Simulation summary

hydroxylated monoclinic HfO2(001), with 7.6 bridging OH per nm², band of the bend of OH bonded to two Hf (the highest in wavenumber of 5 such; 3 modes per cell) at the reacting site before the step O-H* + HfCl4 → O-HfCl3* + HCl, 1.1 nm² cell by rev-vdW-DF2 (remark: such values missed their lab check in r2SCAN+rVV10) => harmonic freq. (intensity-weighted avg.) 1105 cm-1
α-cristobalite SiO$_{2}$(101) with a single-silanol density of 4.9 nm⁻², band of the Si-O stretch of O bonded to Al and Si (mixed with the bend of OH bonded to Al and Si; one mode per cell) at the reacting site after the step O-SiMe3* + AlMe2(OiPr) → O-AlMe(OiPr)* + SiMe4 (earlier: SiMe3(NMe2) binds at O-H and loses NMe2 as HNMe2), 1.6 nm² per periodic cell by rev-vdW-DF2 (remark: such values missed their lab check in r2SCAN+rVV10; the product may have lower forms) => harmonic frequency ω 1075 cm-1
Si(100)-(2×1), with one OH and one H on each dimer, and every OH on the same side of the row, band of the antisymmetric Mo-O stretch of O bonded to Mo (one mode per cell) at the reacting site before the step O-H* + O-MoO2Cl* → (O)2MoO2* + HCl (earlier: MoO2Cl2 binds at O-H and loses Cl as HCl), 1.2 nm² cell by r2SCAN+rVV10 => harmonic frequency ω 962 cm-1, ν̃_harm with H replaced by ²H 962 cm-1
amorphous InGaZnO$_{4}$ with a surface OH density of 6.9 nm⁻², band of the O-H stretch of OH bonded to Ga and Ti (one mode per cell) at the reacting site after the step O-H* + TiCl4 → O-TiCl3* + HCl, 1.2 nm² per periodic cell by r2SCAN+rVV10 (remark: such values missed their lab check in r2SCAN+rVV10; one small patch, and a learned potential made the glass; the product may have lower forms) => harmonic frequency ω 3686 cm-1, band position with Morse anharmonic correction 3493 cm-1, ν̃_harm with H replaced by ²H 2683 cm-1
wurtzite gallium nitride, magnesium–fluorine defect pair (Mg$_{\mathrm{Ga}}$–F$_{\mathrm{i}}$), charge 0, Cs symmetry, local vibrational mode: the 5th highest of 6, in a phonon gap by r2SCAN (remark: its lab check passed, but had no case like this) => harmonic frequency ω 386 cm-1, harmonic wavenumber ν̃ of the ²⁶Mg-labelled defect (²⁶Mg replacing ²⁴Mg) 381 cm-1
uncovered (110) face of molybdenum, band of the symmetric C-H stretch of CH3 bonded to Si (one mode per cell) at the reacting site after the step SiHMe3 → SiMe3* + H*, 1.1 nm² per periodic cell by PBEsol (remark: such values missed their lab check in r2SCAN+rVV10; the product may have lower forms) => harmonic frequency ω 2937 cm-1
bare Ir(111), band of the antisymmetric C-H stretch of CH3 bonded to C (4 modes per cell) at the reacting site before the step ZnEt* → Zn* + Et* (earlier: ZnEt2 dissociates at its bond to Et), 1.0 nm² cell by PBEsol (remark: such values missed their lab check in r2SCAN+rVV10) => harmonic freq. (intensity-weighted avg.) 2970 cm-1
adsorbate-free Ge(001)-(2x1), band of the antisymmetric deformation of GeH3 bonded to Ge (2 modes per cell) at the reacting site after the step GeH4(g) → GeH3* + H* (at the two atoms of one dimer (bare Ge and bare Ge)), 2.6 nm² per periodic cell by r2SCAN+rVV10 (remark: the product may have lower forms) => harmonic freq. (intensity-weighted avg.) 878 cm-1, ν̃_harm with H replaced by ²H 624 cm-1
uncovered (0001) face of ruthenium, band of the C-C stretch of CH3 bonded to C (the highest in wavenumber of 3 such; 2 modes per cell) at the reacting site after the step Cu(acac)2 → Cu(acac)* + acac*, 1.0 nm² per periodic cell by r2SCAN+rVV10 (remark: such values missed their lab check in r2SCAN+rVV10; the product may have lower forms) => harmonic freq. (intensity-weighted avg.) 1216 cm-1
alpha-quartz GeO2 in P3121, Si on Ge's site next to Si on Ge's site, charge 0, C1 symmetry, local vibrational mode: the 5th highest of 16 by r2SCAN (remark: its lab check passed, but had no case like this; may lie within the host's longitudinal optical band) => harmonic frequency ω 1019 cm-1, harmonic vibrational frequency ω after ²⁸Si-to-³⁰Si isotopic substitution of the defect's two Si atoms 1013 cm-1